AlIn2PSb2 (I-4m2, no. 119), Si_Al defect, 1 in every 5 substituted by DFT-HSE06 → theoretical maximum bandgap in the neighbourhood of the Fermi energy 0.594 eV, theoretical HOMO-LUMO energy gap ΔE_HL 0.000 eV
InAg2Au6(010) surface (C2/m, no. 12), 8.3 Å thick layer by DFT-PBEsol → γ_surf 1.09 J m-2
CuCs2BrCl6 (I4/mmm, no. 139) by DFT-HSE06 → theoretical energy gap 1.44 eV
xifengite (Fe5Si3), Rh_Si defect, 1 in every 12 substituted by DFT-PBEsol → density of states within about 0.4 eV of the Fermi energy 0.907 states/eV per atom, spin polarization around the Fermi energy -31.31 %, total magnetic moment per cell 32.92 μ_B, maximum spin magnetic moment on a single atom 2.327 μ_B
TiSiGe (Pm) by DFT-r2SCAN → Voigt–Reuss–Hill shear modulus 97.38 GPa, VRH-averaged elastic modulus E 231.9 GPa, energy relative to the composition-weighted average of TiSi2 and TiGe2 in their Cmcm forms 24.02 meV per atom, ν_VRH 0.191, longitudinal sound speed in the polycrystalline material 6.847 km s⁻¹, aggregate shear-wave velocity V_S 4.232 km s⁻¹
Sn2YMg(100) surface (I4/mmm, no. 139), 9.0 Å thick layer by DFT-r2SCAN → γ_surf 0.71 J m-2
Cd8S7Se (R3m), neutral H interstitial, 48-atom cell, from the pure elements by DFT (LDA) (remark: doubtful: it includes the strain energy of another functional's geometry) → defect formation energy 1.36 eV
Ba2AuSe (Pmmn), (100) surface, 9.1 Å film by DFT-r2SCAN → WF 2.34 eV
ordered PtSe0.5STe0.5 (P1, no. 1) by HSE06+D3(BJ) (remark: doubtful: it includes the strain energy of another functional's geometry) → energy relative to the composition-weighted average of Pt2Se3Te and Pt2S3Te in their Cm forms 3.136 meV per atom
BiAl2SbO8 (Cmmm, no. 65) by DFT-PBEsol → heat of formation -1.99 eV/atom
Ti4IrCo (P4/mmm) by SOGGA → density of states within about 0.4 eV of the Fermi energy 0.773 states/eV per atom, spin polarization around the Fermi energy -0.19 %, maximum spin magnetic moment on a single atom 0.315 μ_B
B2 GaCo (Pm-3m, no. 221), Sn_Ga defect, 1 in every 16 substituted by PET-OMat-S (machine-learned potential) → substitution energy E_sub 1.18 eV
Ni2CoFe(10-10) surface (P-3m1, no. 164), 8.5 Å thick layer by DFT-HSE06 → density of states within about 0.2 eV of the Fermi energy 0.353 states/eV per atom, spin polarization around the Fermi energy -27.11 %, maximum spin magnetic moment on a single atom 3.311 μ_B
BaSeAsPO8 (Cm, no. 8) by BLYP+D3 → CBM effective mass 0.91 m₀
Al3Ag(100) surface (Pmmn, no. 59), 7.3 Å thick layer by MACE-MPA-0 (machine-learned potential) → γ_surf 0.84 J m-2
Fe2Ga2S5 (P63/mmc) by DFT (LDA) (remark: not the ground state) → net magnetic moment μ 0.83 μB per atom
ordered Sr2Mg0.5Zn0.5SbAs (Cm, no. 8) by MACE-MPA-0+D3(BJ) (machine-learned potential) → bulk modulus B 41 GPa
Zn2Cu2Ca (I4/mmm, no. 139) by DFT-PBEsol → density of states within about 0.4 eV of the Fermi energy 0.439 states/eV per atom
Pd4Zr3P4 (Immm, no. 71) by HISS → density of states within about 0.4 eV of the Fermi energy 0.234 states/eV per atom
AuNiPdTi(100) surface (I-4m2, no. 119), 9.6 Å thick layer by MS-B86bl (remark: doubtful: it includes the strain energy of another functional's geometry) → γ_surf 2.10 J m-2
In2ZnPt9 (P4/mmm, no. 123), Ag_In defect, 1 in every 4 substituted by DFT-r2SCAN → density of states within about 0.4 eV of the Fermi energy 0.763 states/eV per atom
TlMoOCl4 (C2, no. 5), ultrathin sheet, thickness 1 layer by r2SCAN+rVV10 → electron affinity (EA) 5.56 eV
ZnMoTa2 (P4/mmm, no. 123) by DFT-PBEsol → density of states within about 0.4 eV of the Fermi energy 0.483 states/eV per atom
AuPd2Pt(11-20) surface (C2/m, no. 12), 4.2 Å thick layer by vdW-DF2 → WF 5.14 eV